We ran r2SCAN on Ba3Al2Sn2(100) (Immm) (d_slab = 9.1 Å) and found that its vacuum work function is 2.86 eV.
When Co2PtNiAl2(110) (P4mm) (d_slab = 7.9 Å) is calculated with PBEsol, the vacuum work function is 4.97 eV.
When a (11-20)-oriented slab of Mg2Pd3Sb (thickness t ≈ 9 Å (ordered-cell indices)) is calculated with vdW-DF2, the vacuum work function is 4.36 eV.
We ran HSE06 on Ba2Pt3(110) (Cmce) (d_slab = 7.3 Å) and found that its vacuum work function is 2.84 eV.
We ran PBEsol on PuRu(110) (Pm-3m) (d_slab = 4.7 Å) (remark: doubtful) and found that its vacuum work function is 3.40 eV.
When Cd2SSe(100) (Pmmn) (d_slab = 9.7 Å) is calculated with MS-PBEl, the vacuum work function is 4.92 eV.
When a (010)-oriented slab of PdNiSn (film thickness ~9 Å, plane indexed on the ordered lattice, Au replacing the outermost Pd atoms) is calculated with vdW-DF-cx, the vacuum work function is 4.52 eV.
We ran PBEsol on AuAg4Zn4(110) (I4/mmm) (d_slab = 18.6 Å) and found that its vacuum work function is 4.51 eV.
We ran PBEsol on a (11-20)-oriented slab of PdSe2 (thickness ≈ 8 Å) and found that its vacuum work function is 4.81 eV.
When Pt5In2(010) (Cccm) (d_slab = 12.2 Å) is calculated with PBEsol, the vacuum work function is 4.95 eV.
When HfZr4Zn5(110) (P4/mmm) (d_slab = 4.6 Å) is calculated with optB88-vdW, the vacuum work function is 4.17 eV.
We ran PBEsol on the (100) surface of La4Ag3Sn (I4/mmm) (10.8 Å film) and found that its vacuum work function is 2.91 eV.